Simulation summary

[r2SCAN+rVV10] α-cristobalite SiO2(101) with 4.9 Q³ silanols/nm², Cl atom (in ClSb; bonded to Sb; accepting an H bond from O) of the adsorbed product of the step O-SbCl2* + H → O-SbCl* + HCl (earlier: SbCl3 binds at O-H and loses Cl as HCl), surface coverage 0.61 nm⁻² (remark: the product may have lower forms): Cl–Sb bond length = 2.41 angstrom, r(H···A) as hydrogen-bond acceptor from O–H = 2.52 angstrom, vertical position with respect to the top non-H surface atom prior to adsorption = 2.0 angstrom